Simulation summary

DFT-HSE06 run on Tl2HgBr4 in C2/m, (110) surface, 8.4 Å film finished: calculated band gap = 3.83 eV
PET-MAD-S 1.6 (machine-learned potential) run on RbKAu2 in Amm2, No. 38 finished: shear modulus (Hill average) = 7.53 GPa, Young's modulus (Hill average) = 19.69 GPa, Poisson's ratio (Hill average) = 0.307, longitudinal speed of sound in a polycrystal = 2.072 km/s, transverse speed of sound in a polycrystal = 1.092 km/s, elastic Debye temperature = 112.1 K
r2SCAN-L run on AuCu2SiS4 in I-42m, No. 121, (100) facet, slab thickness = 13.4 Å finished: work function = 6.05 eV
HISS run on La3AuGa3Ge2 in P-62m, No. 189, (10-10) facet, slab thickness = 18.9 Å (remark: doubtful: it includes the strain energy of another functional's geometry) finished: surface energy = 0.80 J/m2
DFT-PBEsol run on RhAgF6 in R-3, No. 148 finished: density of states within about 0.4 eV of the Fermi level = 0.660 states/eV per atom, spin polarisation near the Fermi level = -46.96 %, largest spin moment on one atom = 0.806 μB
DFT (LDA) run on RhNiCu2Al4 in C2, No. 5, Pt replacing Ni, 1 out of 4 finished: density of states within about 0.4 eV of the Fermi level = 0.311 states/eV per atom
DFT-HSE06 run on InGa4P2Sb3 in R3m, No. 160, (11-20) facet, slab thickness = 6.3 Å finished: electron affinity = 4.48 eV
DFT-HSE06 run on Ge11Si in C2, No. 5, neutral Ge vacancy (site 4 of 6), 48 atoms/cell finished: calculated gap between filled and empty levels = 0.000 eV
r2SCAN+SOC run on Y2Sb in P4/nmm, No. 129, (101) facet, slab thickness = 11.7 Å finished: work function = 2.85 eV
SevenNet-l3i5+D3(BJ) (machine-learned potential) run on Mo5S7SeTe2 in Cm, No. 8 finished: shear modulus (Hill average) = 22.10 GPa, Young's modulus (Hill average) = 59.40 GPa, Poisson's ratio (Hill average) = 0.344
DFT-PBEsol run on La4SnSbSe2 in P2/m, No. 10, neutral Sb-on-Se antisite (site 2 of 2), 32 atoms/cell finished: density of states within about 0.4 eV of the Fermi level = 0.378 states/eV per atom
DFT (LDA) run on In4Ga2As3Sb3 in P3m1, neutral Sb vacancy (site 2 of 3), 36-atom cell finished: calculated gap between filled and empty levels = 0.000 eV
DFT-PBEsol run on antifluorite Mg2Ge in Fm-3m, V substituting for Mg, 1 in 32 (remark: doubtful: the moment doesn't fit the electron count, so bands are partly filled on this k-mesh) finished: net spin moment of the cell = 2.251 μB, largest spin moment on one atom = 1.969 μB
DFT-r2SCAN run on CsKC2 in Pnma finished: calculated band gap = 3.87 eV
DFT-PBEsol run on CuSn2GaO4 in C2/m finished: transverse speed of sound in a polycrystal = 2.572 km/s, elastic Debye temperature = 354.1 K
DFT-PBEsol run on Bi2Sb2STe5, neutral Bi vacancy (next to 2 S and 4 Te) in a sheet, 20-atom supercell, elemental reference states (remark: doubtful: the cell, or its vacuum, may be too small for this result) finished: formation energy = 1.80 eV
DFT-r2SCAN run on Ga2Al3N5 in C2/m, No. 12, neutral O interstitial defect, 40 atoms/cell finished: largest shift of a host atom = 0.653 Å
DFT-r2SCAN run on La2Ni4SbAs3 in P-4m2, Ga substituting for Sb, 1 in 4 finished: lattice constant a = 4.261 Å, lattice constant c = 9.692 Å, mean distance from the doped site to its 4 nearest neighbours = 2.415 Å, change in volume per atom = -1.291 %
DFT-r2SCAN run on B4P2AsSb in R3m, No. 160, (11-20) facet, slab thickness = 8.4 Å finished: electron affinity = 4.76 eV
DFT-r2SCAN run on MgZr2Al in P4/mmm, No. 123, neutral Ar interstitial defect, 36 atoms/cell finished: largest shift of a host atom = 0.391 Å
HSE06+D3 run on Al2S2Se in C2/m, sheet, 4 layers finished: mean distance to the nearest neighbour = 2.287 Å, height between the outermost atoms = 17.45 Å, mean spacing of the layers = 4.909 Å
DFT-PBEsol run on Sc6Bi3Te2S in C2/m, No. 12 finished: density of states within about 0.4 eV of the Fermi level = 0.536 states/eV per atom, shear modulus (Hill average) = 37.44 GPa, Young's modulus (Hill average) = 95.50 GPa, highest zone-centre vibration of the computed cell = 294.4 cm⁻¹, energy of mixing from Sc2BiTe and Sc2BiS in the R-3m structure = 13.84 meV/atom, Poisson's ratio (Hill average) = 0.276
rev-vdW-DF2 run on 1T-TiTe2 in P-3m1, No. 164 finished: density of states within about 0.4 eV of the Fermi level = 0.554 states/eV per atom
DFT-HSE06 run on Ti3CuGa3 in C2/m (remark: doubtful: it includes the strain energy of another functional's geometry) finished: formation energy = -0.38 eV/atom
BEEF-vdW run on TiNi2Te3 in P21/m, No. 11 finished: density of states within about 0.4 eV of the Fermi level = 0.864 states/eV per atom
DFT-HSE06 run on MgHfSb in P4/nmm, No. 129, (001) facet, slab thickness = 7.3 Å finished: work function = 3.91 eV
rev-vdW-DF2 run on Sb3Se2S in P1, No. 1 finished: density = 5.460 g/cm³, mean distance to the nearest neighbour = 2.638 Å, lattice constant a = 5.678 Å, lattice constant b = 7.577 Å, lattice constant c = 8.830 Å, mean distance from Se to its 2 nearest neighbours = 2.719 Å
v2-sregTM run on Sc3PtGa2Al3 in P-62m, No. 189, (10-10) facet, slab thickness = 17.3 Å finished: work function = 3.78 eV
DD-RSH-CAM run on cubic BN, Mn replacing B, 1 out of 27 (remark: doubtful) finished: calculated widest gap near the Fermi level = 2.169 eV; vs experimental value: undoped BN (zincblende, F-43m): band gap 6.4 eV (300 K, indirect)
DFT-HSE06 run on TaFe4Rh in F-43m, No. 216, Ru replacing Fe, 1 out of 16 (remark: doubtful: it includes the strain energy of another functional's geometry) finished: substitution energy = -0.31 eV
DFT-PBEsol run on Sc3NiAu2 in P-3m1, No. 164 finished: formation energy = -0.69 eV/atom
DFT-PBEsol run on Y2TeS in P63/mmc, No. 194, (11-20) facet, slab thickness = 6.0 Å finished: density of states within about 0.2 eV of the Fermi level = 0.508 states/eV per atom